Simulation summary

SrS3 (P-421m) | PBEsol | orientationally averaged effective hole mass (harmonic average): 1.059 m_e | G_Hill: 29.62 GPa | Young's modulus (Voigt–Reuss–Hill average): 73.08 GPa | elastic stiffness constant C11: 79.24 GPa | elastic stiffness constant C12: 44.53 GPa | elastic stiffness constant C13: 21.47 GPa
Sc2InAl3N6 (Pm) | PBEsol | orientationally averaged effective hole mass (harmonic average): 0.511 m_e | G_Hill: 151.5 GPa | Young's modulus (Voigt–Reuss–Hill average): 370.6 GPa | maximum zone-centre phonon frequency ω_max of the modelled cell: 709.8 cm⁻¹ | Poisson's ratio from the Hill-averaged bulk and shear moduli: 0.223 | polycrystalline longitudinal sound velocity: 9.105 km s⁻¹
CsRbLa2O4 (P-6m2, No. 187) | LDA | orientationally averaged effective hole mass (harmonic average): 1.480 m_e
Cd4Zn4S5Se3 (P3m1, No. 156) | PBEsol | orientationally averaged effective hole mass (harmonic average): 0.316 m_e | G_Hill: 21.39 GPa | Young's modulus (Voigt–Reuss–Hill average): 57.60 GPa | elastic stiffness constant C11: 89.86 GPa | elastic stiffness constant C12: 47.68 GPa
MgAl2Se4 (I-42m) | LDA (remark: doubtful) | orientationally averaged effective hole mass (harmonic average): 0.814 m_e
CaSbAsO6 (P312) | OFR2 (remark: doubtful) | orientationally averaged effective hole mass (harmonic average): 3.503 m_e
Au3VSSe3 (R3m, No. 160) | PBEsol | orientationally averaged effective hole mass (harmonic average): 0.387 m_e | G_Hill: 16.56 GPa | Young's modulus (Voigt–Reuss–Hill average): 43.31 GPa | elastic stiffness constant C11: 56.90 GPa | elastic stiffness constant C12: 24.24 GPa
Pb2GeSeTe2 (Imm2, No. 44) | HSE06 (remark: doubtful) | orientationally averaged effective hole mass (harmonic average): 0.561 m_e
SrPdCl4 (I4/mcm, No. 140) | PBEsol | orientationally averaged effective hole mass (harmonic average): 1.940 m_e | G_Hill: 13.97 GPa | Young's modulus (Voigt–Reuss–Hill average): 37.53 GPa | elastic stiffness constant C11: 52.67 GPa | elastic stiffness constant C12: 32.42 GPa | elastic stiffness constant C13: 30.77 GPa
RbZnAs (P-6m2, No. 187) | PBEsol (remark: doubtful: the gap is so narrow that the bands may be inverted) | orientationally averaged effective hole mass (harmonic average): 0.151 m_e
AlInSi2S6 (Cm, No. 8) | rVV10 | orientationally averaged effective hole mass (harmonic average): 1.075 m_e | G_Hill: 20.83 GPa | Young's modulus (Voigt–Reuss–Hill average): 51.92 GPa | maximum zone-centre phonon frequency ω_max of the modelled cell: 555.7 cm⁻¹ | Poisson's ratio from the Hill-averaged bulk and shear moduli: 0.246
K2HSI (P21/m, No. 11) | r2SCAN | orientationally averaged effective hole mass (harmonic average): 1.509 m_e
SrInP (P3m1, No. 156) | PBEsol | orientationally averaged effective hole mass (harmonic average): 0.257 m_e | G_Hill: 25.89 GPa | Young's modulus (Voigt–Reuss–Hill average): 64.50 GPa | elastic stiffness constant C11: 85.93 GPa | elastic stiffness constant C12: 23.31 GPa
Au3AsS4 (Pmn21, No. 31) | r2SCAN (remark: doubtful: the gap is so narrow that the bands may be inverted) | orientationally averaged effective hole mass (harmonic average): 0.453 m_e
SnZrSiGeO7 (P1) | HSE03 (remark: doubtful) | orientationally averaged effective hole mass (harmonic average): 2.111 m_e
CaAg2Se2 (I4/mmm, No. 139) | r2SCAN | orientationally averaged effective hole mass (harmonic average): 0.637 m_e | median of the optical transition energies: 3.951 eV
RbCsZn2P2 (P-3m1, No. 164) | r2SCAN+rVV10 | orientationally averaged effective hole mass (harmonic average): 0.221 m_e
Sn2PbSiO8 (C2/m, No. 12) | r2SCAN+rVV10 | orientationally averaged effective hole mass (harmonic average): 1.601 m_e
SrSi4O9 (P-6c2, No. 188) | PBEsol | orientationally averaged effective hole mass (harmonic average): 2.013 m_e | G_Hill: 72.45 GPa | Young's modulus (Voigt–Reuss–Hill average): 185.0 GPa | elastic stiffness constant C11: 217.3 GPa | elastic stiffness constant C12: 71.18 GPa | elastic stiffness constant C13: 95.68 GPa
PbAl2HfSe6 (R-3, No. 148) | LAK (remark: doubtful) | orientationally averaged effective hole mass (harmonic average): 0.420 m_e
CdHe2TiF6 (Fm-3m, No. 225) | r2SCAN+D3(BJ) (remark: doubtful) | orientationally averaged effective hole mass (harmonic average): 1.068 m_e
MgHgS2 (R-3m) | r2SCAN+D3(BJ) | orientationally averaged effective hole mass (harmonic average): 1.092 m_e
LaHTeS (Pm, No. 6) | MS1 | orientationally averaged effective hole mass (harmonic average): 0.663 m_e
Cu2HgSiSe4 (I-42m, No. 121) | HSE06 | orientationally averaged effective hole mass (harmonic average): 0.320 m_e
Ba3B2Sn3O12 (P-62m) | TASK (remark: doubtful) | orientationally averaged effective hole mass (harmonic average): 2.594 m_e
Ag2Sc2S3Se (C2) | AK13 (remark: doubtful) | orientationally averaged effective hole mass (harmonic average): 1.713 m_e
Ba3HfSnPbO9 (P3m1, No. 156) | mBJ (remark: doubtful) | orientationally averaged effective hole mass (harmonic average): 1.441 m_e
IrAlS (Pmn21, No. 31) | PBEsol | orientationally averaged effective hole mass (harmonic average): 0.432 m_e | G_Hill: 80.79 GPa | Young's modulus (Voigt–Reuss–Hill average): 206.1 GPa | Poisson's ratio from the Hill-averaged bulk and shear moduli: 0.276 | polycrystalline longitudinal sound velocity: 5.466 km s⁻¹
Mg6ZrO8 (Fm-3m, No. 225) | r2SCAN (remark: doubtful) | orientationally averaged effective hole mass (harmonic average): 2.026 m_e
HgZn3Se3Te (R3m, No. 160) | M11-L | orientationally averaged effective hole mass (harmonic average): 0.342 m_e
Hg3HfTi2N6 (C2/m, No. 12) | LAK | orientationally averaged effective hole mass (harmonic average): 0.461 m_e
CaMgSe2 (R-3m, No. 166) | PBEsol | orientationally averaged effective hole mass (harmonic average): 0.383 m_e | G_Hill: 35.99 GPa | Young's modulus (Voigt–Reuss–Hill average): 89.51 GPa | elastic stiffness constant C11: 103.8 GPa | elastic stiffness constant C12: 34.18 GPa